Calculated properties

According to OFR2, a monoclinic Cs$_2$Tl$_3$Cl$_5$(100) slab (No. 12) (film thickness 20.0 Å) (remark: doubtful: it includes the strain energy of another functional's geometry) has a surface energy of 0.2 J/m2.
At the r2SCAN+D3(BJ) level, an isolated sheet of rhombohedral Pt$_3$TeS$_4$Se (No. 146) (layer count 2) (remark: doubtful) shows an ionization potential of 4.8 eV.
At the WC level, tetragonal Fe$_7$PtNi$_6$ (No. 123) shows a density of states within about 0.4 eV of the Fermi level of 0.822 states/eV per atom, a spin polarisation near the Fermi level of -31.56 % and a largest spin moment on one atom of 2.622 μB.
At the PBEsol level, As$_\text{Ge}$ in trigonal Zr$_3$TiVGe$_3$ (No. 162) (substituted fraction x = 1/12) shows a density of states within about 0.4 eV of the Fermi level of 0.623 states/eV per atom.
At the PET-OMAD-S (machine-learned potential) level, orthorhombic NbW (No. 38) shows a formation energy of 0.0 eV/atom.
According to PBEsol, Nb5Cu (P2/m) has a bulk modulus of 180 GPa.
According to r2SCAN+rVV10, the (010) surface of NiV2O6 (Amm2) (5.3 Å film) has an electron affinity of 6.0 eV.
According to WC, a monoclinic LaBrI$_2$(001) slab (No. 11) (film thickness 15.0 Å) has a computed band gap of 2.7 eV.